crystal, symmetry, case, functional, theoretical band gap [eV], experiment
Nb5Sn, Cmmm, -, HSE03, 0.00, -
KTaO3, R-3, -, HSE06, 6.21, "KTaO3 (perovskite, cubic, Pm-3m): band gap = 3.65 eV (77 K, second of two analyses, Faraday effect)"
HgZn2S3(11-20) surface, P3m1, 3.9 Å film, HISS, 3.55, -
K5AuI4(001) surface, I4/mmm, 17.3 Å film, HSEsol, 3.42, -
rubidium hexafluororuthenate(V), -, "(11-20) thin film, about 8 Å thick, with Cl for the outermost F", HISS, 3.22, -
SrAuBi, F-43m, -, BEEF-vdW, 0.00, -
IrNiSe4, C2/m, "two-dimensional crystal, 3 layers", PBEsol+DMFT, 0.00, -
TiAg4(100) surface, I4/m, 16.1 Å film, HSE06, 0.00, -